First-principles data

According to r2SCAN+D3(BJ), ZrWMo2S8 [P-6m2] has a lattice parameter a of 3.261 Å and a c of 24.66 Å.

According to PBEsol, manganese incorporated on the chromium sublattice in MgCrIn5 [P4/mmm] (1-in-4 replacement) has a lattice parameter a of 4.599 Å, a c of 7.564 Å, an average distance from the dopant site to its 8 nearest neighbors of 2.740 Å and a relative change in volume per atom of -0.098 %.